Simulation summary

When Mn diffusion in bulk Rh is calculated with DFT (r2SCAN) (remark: this method missed its lab check), the E(substitutional Mn) − E(most stable Mn state there) is 0.00 eV and the E(Mn_Rh + V_Rh pair) − E(most stable Mn state there) is 1.77 eV.
When Mn diffusion along the coincidence interface of Cu(111) with two sheets of graphene (12 surface cells on 13 of graphene, rotated 16.1°, with graphene strained by -1.5% and -1.5%) is calculated with r²SCAN+rVV10 (remark: the same calculation in r2SCAN missed its lab check; an idealized interface), the E(substitutional Mn) − E(most stable Mn state there) is 0.00 eV, the E(Mn_Cu + V_Cu pair) − E(most stable Mn state there) is 0.92 eV and the energy difference between the Mn interstitial or interstitialcy and the most stable state of Mn there is 0.89 eV.